Calculated properties

At the ωB97M-V/SMD//B3LYP-D4 with no outer waters level, the water-solvated [In(CH₂N₅)₂(OH)(H₂O)₃] complex (distorted octahedral, singlet, ligand bound by 2 ring N; ligand, in any protonation state: 5-aminotetrazolate) shows a lowest Wiberg bond order from In to the ligand's ring N of 0.40, a highest Wiberg bond order from In to the ligand's ring N of 0.43, an In–OH Wiberg bond index of 0.55, a lowest In–H2O bond order (Wiberg) of 0.24 and a largest In–O(water) Wiberg bond index of 0.27.